Calculated properties

the reaction Mo(CH2CHCH2)Cp(CO)2* → MoCp(CO)2* + CH2CHCH2* on Mo(110) precovered with 11.4 H per nm² (lateral cell area: 1.75 nm²) was studied in r2SCAN+rVV10//rev-vdW-DF2 (remark: the same calculation in rev-vdW-DF2 missed its lab check on clean surfaces' barriers; the path may rise further; only an estimate, as no saddle converged), where its ETS − E(gas-phase reactant) equals -3.57 eV. Within r2SCAN with HSE06 band edges, Cd on Si's site in zinc-blende GeSi (space group F-43m) (with the pure elements as reservoirs) (remark: not checked against measurements) is found to have a formation energy with the Fermi level at midgap of 1.86 eV and a thermodynamically stable charge state at EF = E_VBM + Eg/2 of -1 e. Within PW6B95-D3(BJ)//ωB97X-D3(BJ), the pre-reaction complex of the gas-phase silylation NbF5 + SiH2Cl2 → Nb(SiHCl2)F4 + HF (multiplicity: singlet) (remark: not checked against measurements) is found to have a 298 K enthalpy referenced to the isolated reactants of -24.5 kJ/mol. additional Cl adatom on Rh(111) already carrying 6.0 Cl atoms/nm² (lateral cell area: 1.01 nm²) was studied in rev-vdW-DF2, where its shortest interfacial Cl–Rh bond, adsorbate Cl to surface Rh equals 2.37 angstrom. [MoOF(OH)3]− in water (distorted square pyramidal, doublet) was studied in B3LYP-D4/C-PCM with no outer waters, where its Mo–F bond distance equals 1.977 angstrom, its Mo–O bond length for the oxo ligand equals 1.699 angstrom and its bond distance between molybdenum and the hydroxyl oxygen equals 1.964 angstrom. Within RPBE, an isolated C adatom on the bare TiN(100) surface (remark: the same calculation in r2SCAN+rVV10 missed its lab check on barriers) is found to have a hopping diffusion barrier E_hop along the lowest-barrier direction of 1.320 eV. Within HSE06 (relaxed in HSE06), interstitial fluorine in amorphous indium zinc oxide (In:Zn = 1:3) (site occupied as fluoride at defect charge -1, F shared by two Zn cations 1.96 and 2.05 Å away, electron chemical potential at the CBM, ½F2 reference state) (remark: a learned potential made the glass; not checked against measurements; one site in one model) is found to have an E_form, charge state -1 of -2.63 eV. A nitrogen substitutional on oxygen (N_O) in ZnO (defect charge 0, Cs symmetry, near-C3v geometry) was studied in HSE06 at r2SCAN's lattice, where its average distance between the defect N atom and 4 neighboring Zn atoms equals 1.978 angstrom.